DFT results

compound	space group	case	method	remark	result	lab value
bcc Fe	Im-3m	-	RPBE	-	density of electronic states g(E) within roughly 0.2 eV on either side of the Fermi level 0.998 states/eV per atom; average electron speed at the Fermi level 3.735 10⁵ m/s; spin polarization around the Fermi energy 40.52 %; maximum site-projected spin moment 2.304 μ_B	ordered moment = 2.18 μB (for Fe, spin moment, 3d plus 4s, neutron diffraction)
Zr₂NbO₆	No. 164	-	LDA	-	density of electronic states g(E) within roughly 0.2 eV on either side of the Fermi level 0.667 states/eV per atom	-
Sn₃Bi₂	No. 224	-	PBEsol	doubtful: the k-mesh, or the interpolation on it, may be too coarse	density of electronic states g(E) within roughly 0.2 eV on either side of the Fermi level 0.302 states/eV per atom	-
Pt3In	Pm-3m	on the lattice of Pt3Ag	PBE	doubtful	density of electronic states g(E) within roughly 0.2 eV on either side of the Fermi level 0.699 states/eV per atom	-
Zn₃Cd₃Sb₄	No. 111	at 6 GPa	PBE	-	density of electronic states g(E) within roughly 0.2 eV on either side of the Fermi level 0.226 states/eV per atom	-
InAsN2	P-4m2	-	PBEsol	-	density of electronic states g(E) within roughly 0.2 eV on either side of the Fermi level 0.249 states/eV per atom; average electron speed at the Fermi level 6.350 10⁵ m/s	-
TiCoAg₂Al₂	No. 38	on the lattice of TiCoPt2Al2	r2SCAN	-	density of electronic states g(E) within roughly 0.2 eV on either side of the Fermi level 0.536 states/eV per atom	-
PbPdO₂	No. 74	-	r2SCAN	doubtful	density of electronic states g(E) within roughly 0.2 eV on either side of the Fermi level 0.025 states/eV per atom	-
Pt2PdSi	P21/m	on the lattice of Pt2GeSi	r2SCAN+rVV10	-	density of electronic states g(E) within roughly 0.2 eV on either side of the Fermi level 0.439 states/eV per atom	-
Nb₄AsP₃	No. 5	-	PBEsol	-	density of electronic states g(E) within roughly 0.2 eV on either side of the Fermi level 0.116 states/eV per atom	-
Pb₂GeSi₅	No. 8	-1% uniaxial strain along [010]	PBE	-	density of electronic states g(E) within roughly 0.2 eV on either side of the Fermi level 0.089 states/eV per atom	-
LiMo₃Se₆	No. 164	on the lattice of LiTi3Se6	PBE	-	density of electronic states g(E) within roughly 0.2 eV on either side of the Fermi level 0.709 states/eV per atom	-
Sb₃GaPAs₃	No. 25	on the lattice of In3GaPAs3	r2SCAN	-	density of electronic states g(E) within roughly 0.2 eV on either side of the Fermi level 0.338 states/eV per atom	-
ZrSnSe4	Cmmm	-	LDA	-	density of electronic states g(E) within roughly 0.2 eV on either side of the Fermi level 0.239 states/eV per atom	-
FeCoMnNi	No. 47	on the lattice of FeCoPtNi	WC	-	density of electronic states g(E) within roughly 0.2 eV on either side of the Fermi level 1.733 states/eV per atom; average electron speed at the Fermi level 2.255 10⁵ m/s; spin polarization around the Fermi energy -2.50 %; maximum site-projected spin moment 2.578 μ_B	-
NbWC	P3m1	+0.5% uniaxial strain along [11-20]	PBEsol	-	density of electronic states g(E) within roughly 0.2 eV on either side of the Fermi level 0.356 states/eV per atom; average electron speed at the Fermi level 6.337 10⁵ m/s; total energy per atom referenced to zero strain 0.396 meV per atom; uniaxial stress (+ tensile, − compressive) 2.153 GPa	-
NbNiAl₂	No. 119	+3% shear strain between [110] and [001]	r2SCAN	-	density of electronic states g(E) within roughly 0.2 eV on either side of the Fermi level 0.816 states/eV per atom; average electron speed at the Fermi level 3.078 10⁵ m/s; total energy per atom referenced to zero strain 1.952 meV per atom; tangential stress 1.479 GPa	-
ZrWMo2Si4	Pmm2	-	r2SCAN+rVV10	-	density of electronic states g(E) within roughly 0.2 eV on either side of the Fermi level 0.454 states/eV per atom	-
Y₃ScCu₄	No. 229	+1% biaxial strain in the (111) plane, other dimensions held	r2SCAN	-	density of electronic states g(E) within roughly 0.2 eV on either side of the Fermi level 0.606 states/eV per atom; total energy per atom referenced to zero strain 2.240 meV per atom; average in-plane stress (tensile positive) 1.759 GPa	-
ZrMoN₂	No. 187	-	r2SCAN	-	density of electronic states g(E) within roughly 0.2 eV on either side of the Fermi level 0.210 states/eV per atom; average electron speed at the Fermi level 2.338 10⁵ m/s	-
ZrNbF₆	No. 225	-1.5% biaxial strain in the (001) plane	PBE	-	density of electronic states g(E) within roughly 0.2 eV on either side of the Fermi level 1.006 states/eV per atom; total energy per atom referenced to zero strain 6.912 meV per atom; average in-plane stress (tensile positive) -4.400 GPa	-
Sn₃Ge	No. 115	-0.8% biaxial strain in the (001) plane	PBE	-	density of electronic states g(E) within roughly 0.2 eV on either side of the Fermi level 0.092 states/eV per atom; total energy per atom referenced to zero strain 0.895 meV per atom; average in-plane stress (tensile positive) -0.533 GPa	-
L12 AuCu₃	No. 221	-	PBE	-	density of electronic states g(E) within roughly 0.2 eV on either side of the Fermi level 0.294 states/eV per atom; average electron speed at the Fermi level 8.524 10⁵ m/s	-
TaMo	No. 166	+4.5% biaxial strain in the (0001) plane, other dimensions held	PBEsol	-	density of electronic states g(E) within roughly 0.2 eV on either side of the Fermi level 0.867 states/eV per atom; total energy per atom referenced to zero strain 95.62 meV per atom; average in-plane stress (tensile positive) 19.13 GPa	-